Simulation summary

r2SCAN predicts that a trigonal BaSi₂(112̄0) slab (8.2 Å slab) has a density of electronic states g(E) within roughly 0.2 eV on either side of the Fermi level of 0.316 states/eV per atom. PBE gives the Ga_Al× defect (site 2 of 4) in GaAl₂AsSb₂ (Pm, #6) (24-atom host supercell) an average nearest-neighbor outward relaxation at the defect site of 0.000 Å and a largest displacement magnitude among host-lattice atoms of 0.007 Å. rVV10 predicts that a CuPt-type InAlP₂(112̄0) slab (8.1 Å slab) has a calculated E_g (direct) of 1.647 eV. In the lab, Al0.5In0.5P (alloy, F-43m) shows a smallest direct gap of 2.61 eV (film, 6e+17 carriers per cm³, p-type cladding layer in laser structure, photoreflectance). r2SCAN+D3(BJ) gives ScInN₂ (R3̄m, #166) an E_form of -1.1 eV per atom.